- InGaZnO4 in a low-density amorphous state at 5.24 g/cm³, In atom (bonded to 5 O; 2.91 Å from the defect) at an O vacancy holding two H (charge 0; as two H on metals; the missing O was bonded to 2 In and 1 Ga; nearest metals Ga at 1.8 Å, In at 2.3 Å, In at 2.4 Å, Ga at 3.2 Å and Ga at 3.4 Å): HSE06 on r2SCAN geometries (remark: such values missed their lab check, which had only other elements; a learned potential made the glass) ¹¹⁵In quadrupolar coupling constant C_Q 155 MHz
- the aqueous cleavage of the Si-O bond of Si(CH3)3-OSiH3 (a cluster model of a low-k organosilicate) by HF2⁻, 3 further explicit waters, etchant at 1 mol/L, associative path: r2SCAN-D4/SMD//B3LYP-D4 (remark: this method missed its lab check; in ωB97M-V/SMD it lies below a neighboring minimum, so is no barrier from that side) Gibbs free energy of TS2 (Si–O bond cleavage with H transfer) relative to the separated reactants at 25 °C 76.9 kJ/mol
- substitutional Ag on the W site in amorphous WN, mean over sites: RPBE on r2SCAN geometries (remark: not checked against measurements; a learned potential made the glass; only 2 sites gave a value; sites were chosen for an easy hop of the host's atom) migration barrier into a neighboring W vacancy 0.08 eV
- amorphous SiO2 surface with an OH density of 4.1 nm⁻², bis(ethylcyclopentadienyl)ruthenium adsorbed on a full inhibitor layer of butyl(dimethylamino)dimethylsilane (bound by SiMe2(nBu)(NMe2) + H* → SiC6H15* + C2H7N; 2.1 per nm²), less one molecule per cell,, 1.45 nm² cell, gas at 10 Pa: transition-state theory on rev-vdW-DF2//r2SCAN+rVV10 (remark: not checked against measurements; one patch of a glass that a learned potential made; the slab has a lower form; with estimated vibrations) log10 of the equilibrium fractional coverage by the intact molecule at 250 °C, ignoring reactions -5.5
- migration of the C atom from a deeper site toward the Al-terminated (100) surface of RuAl, 1.4 C atoms/nm², from its most stable site up to 2.15 Å deep to that on the surface: RPBE on rescaled rev-vdW-DF2 geometries (remark: not checked against measurements) overall classical barrier height (ZPE excluded) 0.95 eV
- reaction MoCp2* + H* → Mo(Cp)* + CpH* on Si-terminated Mo3Si(110): rev-vdW-DF2 (remark: the saddle is only one stage's, and another may be higher; DFT didn't follow the whole path) transition-state Mo–C bond length for the bond being broken 2.25 Å, length of the forming C-H bond in the transition state 1.50 Å, absolute value of the transition-state imaginary frequency, frozen slab 1084 cm-1, net charge on the adsorbate at the saddle point (Bader partitioning) -0.15 e, ZPE difference between transition state and initial state -0.03 eV
- alpha-Ga2O3 in R-3c, vacancy on O's site, neutral, averaged over directions: HSE06 (partly with r2SCAN force constants) + T-matrix and Boltzmann transport (remark: the same calculation in r2SCAN missed its lab check; may not be converged in the phonon mesh; the change in the bonds probably reaches beyond the atoms calculated; a lower structure may have been missed; this charge state may not be the stable one) concentration of defects at which the phonon thermal conductivity at 300 K falls by 10% 7.1e+19 cm⁻³
- amorphous In2O3, In atom (bonded to 6 O at 2.09 to 2.24 Å), defect-free, quenched sample 1: HSE06 on r2SCAN geometries (remark: such values missed their lab check, which had only other elements; a learned potential made the glass) ¹¹⁵In quadrupolar coupling constant C_Q -98 MHz
- aqueous [B(C6H4O2)(OH)2]⁻, tetrahedral, singlet, ligand bound by 2 phenolic O; ligand, in any protonation state: catecholate: B3LYP-D4/C-PCM with 12 explicit outer waters mean bond length from B to the ligand's phenolic O 1.524 Å, ⟨r(B–OOH)⟩ 1.444 Å, hydrogen-bond number NHB (donor: solute, acceptor: outer waters) 2, number of H-bonds accepted from outer-shell waters 5
- Al3N4Y in Cm, no. 8, gallium at the yttrium position, an ordered alloy: HSE r_min(Ga–N), charge state q = +2 1.87 Å, off-center distance of the Ga dopant, charge state +2 0.43 Å, r_min(Ga–N), charge state q = +1 1.93 Å, off-center distance of the Ga dopant, charge state +1 0.17 Å, r_min(Ga–N), charge state q = 0 1.92 Å, off-center distance of the Ga dopant, charge state 0 0.05 Å
- pristine molybdenum (110) substrate, surface Mo atom (bonded to 10 Mo, and to 2 C of the adsorbate; 0.1 Å above the adsorbate-free surface's top heavy atom) beside the adsorbed product of the step aniline → NHPh* + H* (aniline dissociates at a bond to H), coverage 0.89 per nm²: r2SCAN on r2SCAN+rVV10 geometries (remark: the product may have lower forms) ground-state Bader charge of Mo 0.28 e, QTAIM charge of Mo in the presence of the core hole, including the hole's charge -0.18 e
- amorphous HfO2 surface with an OH density of 6.7 nm⁻², reaction O-[C3H9Si]* + Hf(NMe2)4 → O-Hf(NMe2)3* + [C3H9Si]NMe2 (Hf(NMe2)4 = tetrakis(dimethylamido)hafnium) at a full inhibitor layer of methoxytrimethylsilane (bound by SiMe3(OMe) + H* → SiC3H9* + CH4O; 2.5 per nm²), less one molecule per cell,, 1.19 nm² cell: optB88-vdW//r2SCAN+rVV10 (remark: not checked against measurements; one patch of a glass that a learned potential made) ΔETS (vs. separated reactants) 0.13 eV, activation energy from the adsorbed state 1.39 eV, reaction energy before product desorption, relative to the separated reactants -1.07 eV, reaction energy including product desorption, relative to the separated reactants -0.71 eV
- W5Si3 in I4/mcm, (101) top surface, current in that plane and perpendicular to [11-1], single crystal with fully diffuse surfaces: r2SCAN + a Boltzmann size-effect model (remark: not checked against measurements; its bulk resistivity comes from a calculation that missed its lab check) square-wire resistivity at 295 K and 5 nm linewidth 71.9 micro-ohm cm, square-wire resistivity at 295 K and 10 nm linewidth 58.3 micro-ohm cm, square-wire resistivity at 295 K and 20 nm linewidth 51.7 micro-ohm cm
- vapor-phase conversion of CuCl into CuH(CH3)Cl via CH4 oxidative addition: PBE0-D3(BJ)//ωB97X-D3(BJ) (remark: the same calculation in ωB97M-V missed its lab check on transition metals' reaction enthalpies; a species has a lower, rearranged form) ΔH of reaction at 298 K 241.0 kJ/mol
- CH3CHCHC(CH3)O(ads) on CoSi2(110) with Co/Si termination: rev-vdW-DF2 adsorption-induced change in zero-point energy 0.04 eV, adsorbate net charge from Bader charge analysis -1.44 e, Δφ on adsorption at 1.21 nm² per adsorbate -0.47 eV, harmonic ν_max of the adsorbate 3037 cm-1
- diamond cubic Si in Fd-3m, Al on Si's site next to a vacancy of Si, net spin 2 μB at charge -1 and 1 μB at charge -2: HISS (remark: the spin is unsure; it has rearranged away from the named sites; one vibration describes it poorly; such barriers missed their lab check, and real ones can be far lower) classical e⁻ capture barrier (CCD curve crossing, q_initial = -1) 0.03 eV, nonradiative electron capture barrier in the Marcus approximation, charge state -1 before capture 0.00 eV
- the reaction CH3C(CH2)CH2* → CH3C(CH)CH2* + H* on W(110): r2SCAN+rVV10//rev-vdW-DF2 (remark: the same calculation in rev-vdW-DF2 missed its lab check) activation barrier relative to the adsorbed reactant 0.46 eV
- amorphous 3:1:1 indium-gallium-zinc oxide, 14 Zn atoms, defect-free, quenched sample 3: r²SCAN (remark: not checked against measurements; a learned potential made the glass) average initial-state Zn 1s binding energy shift of the 12 atoms coordinated by 4 O, relative to the average over all Zn atoms 0.02 eV
- CH2NH* decomposition to CH2* and NH* over the Si-terminated (210) facet of TiSi (lattice parameters ordered b < c < a): optB88-vdW//rev-vdW-DF2 (remark: not checked against measurements) reaction energy at infinite separation of the adsorbed species -1.09 eV
- Nb in place of Ta at the 180° domain wall on (11-20) in R3c LiTaO3, the Y wall, charge 0, defect at (0.5, 0.5, 0.5) of the non-polar parent's rhombohedral cell, one defect per 81 Å² of wall: r2SCAN on r2SCAN+rVV10 geometries (remark: not checked against measurements) Eb to the domain wall (positive if attractive) -0.007 eV, abs(E_domain 1 − E_domain 2) of the defect 0.001 eV
- the reaction SiH3OCH(CH2N(CH3)2)(CH3)* → dmap* + SiH3* on Ni-terminated δ-Ni2Si(100) (axes b < a < c), dmap: 1-dimethylamino-2-propoxide: rev-vdW-DF2 (remark: not checked against measurements) reaction energy at infinite separation of the adsorbed species -0.01 eV
- H_O in a-InZnO (In:Zn = 2:1), mean over sites: r²SCAN (remark: a learned potential made the glass; not checked against measurements) reaction energy per H for filling the vacancy from H2 gas (negative = favorable), charge state 0 when empty and +1 when filled, Fermi level at the CBM -0.85 eV, reaction energy per H for filling the vacancy from H2 gas (negative = favorable), charge state +2 when empty and +1 when filled, Fermi level at the CBM 0.28 eV
- AlN in P63mc, no. 186, ordered alloy with carbon at a site fraction x = 1/8 on the nitrogen sublattice, wurtzite structure, neutral Al8N7C cell of symmetry Cm, in shear on (10-10) along [-12-10], other stresses relaxed: GGA-PBEsol (remark: not checked against measurements; the magnetic moment jumps along the path; the cell distorts with no load, and only one orientation of that was followed; earlier instabilities weren't tested) ideal shear strength (first maximum of the true stress) 13.6 GPa, shear strain (engineering) at peak stress 21 %, ideal shear strength change (τ_alloy − τ_host)/τ_host -19.0 %
- Ti(HF)NF* dissociation into TiNF* and HF* on the N/Ti-terminated TiN(100) surface: optB88-vdW//rev-vdW-DF2 (remark: the same calculation in rev-vdW-DF2 missed its lab check; freeing the products takes more than this barrier; a reactant or product has no intact minimum) activation barrier relative to the adsorbed reactant 0.28 eV
- CCHCHCCHC* dissociation to CHCCHCHC* + C* on C49-TiSi2(021) (Si termination, a < c < b setting): harmonic transition-state theory on RPBE//rev-vdW-DF2 log10 k_fwd (s⁻¹) at 200 °C -4.3, log10 k_fwd (s⁻¹) at 300 °C -1.2, log10 k_fwd (s⁻¹) at 400 °C 0.9, base-10 logarithm of the per-site reverse rate constant in s⁻¹ at 300 °C and unit coverages -1.6
- gas-phase dissociative ionization e⁻ + ZnMe(OAc) → Zn(OAc)⁺ + CH3 + 2 e⁻: B2GP-PLYP-D3(BJ)//ωB97X-D3(BJ) (remark: not checked against measurements) thermodynamic energy threshold E_thr at 0 K 11.04 eV
- breakdown of CH3C(C)C already adsorbed on iridium (111) into CH3CC* and adsorbed C: rev-vdW-DF2 (remark: not checked against measurements) reaction energy at infinite separation of the adsorbed species 0.09 eV
- reaction Rh(CH3C(O)CHC(CH2)O)(acac)2* → Rh(acac)2* + CH3C(O)CHC(CH2)O* on Rh(111) precovered with 15.9 Si per nm², 1.57 nm² cell, acac: acetylacetonate: r2SCAN+rVV10//rev-vdW-DF2 (remark: the same calculation in rev-vdW-DF2 missed its lab check on clean surfaces' barriers; the saddle has no imaginary mode on a rigid slab; the saddle is mainly another motion than the bond's breaking; the slab's lower magnetic state isn't used; it binds differently on the clean surface; the clean surface's cell may differ in width) transition-state energy relative to that on the clean surface, both referenced to the gas phase 0.05 eV
- Al0.67Sc0.33N, layered hexagonal, buckling suppressed by constraint, La dopant on 8.33% of cation sites, clamped to the wurtzite phase's (0001) plane at +3% biaxial strain, one quasi-random Al28Sc16La4N48 cell: r2SCAN+rVV10 (remark: the same calculation in HSE06 missed its lab check) calculated electronic band gap (counting any defect levels) 1.46 eV
- bare Co(0001), reaction MoOCl4 → MoCl4* + O*, 0.84 nm² cell: r2SCAN+rVV10 (remark: other bonds change too) Bader charge on the reacting Mo atom in the transition state 1.45 e, Bader charge on the reacting O atom in the transition state -1.05 e
- the gas-phase silylation GeH4 + SiH4 → GeH3SiH3 + H2: transition-state theory with Eckart tunneling on r2SCAN-D4//ωB97X-D3(BJ) (remark: not checked against measurements) log10 rate constant (cm3 molecule-1 s-1, 100 °C, high-P limit) -47.7, log10 rate constant (cm3 molecule-1 s-1, 200 °C, high-P limit) -40.4, log10 rate constant (cm3 molecule-1 s-1, 300 °C, high-P limit) -35.3, log10 rate constant (cm3 molecule-1 s-1, 400 °C, high-P limit) -31.7
- NH3_ads + Cl_ads → NH2_ads + HCl_ads on Mo2N(001) (β phase, Mo/N-terminated): rev-vdW-DF2 (remark: this method missed its lab check; the program warned about an electronic state; the top lies below the separated reactants or products) activation barrier with respect to the separately adsorbed reactants 1.72 eV